Crystal; Space group; Functional; Result
NiCr3N; P2_1/m, no. 11; r²SCAN; (ρλ)_max (worst transport axis) 52.7 ×10⁻¹⁶ Ω m²
HfCeSr2O6; P2_1/c, no. 14; r²SCAN; "minimum hafnium–oxygen bond distance d_min 2.09 Å; minimum cerium–oxygen bond distance d_min 2.25 Å; minimum strontium–oxygen bond distance d_min 2.51 Å"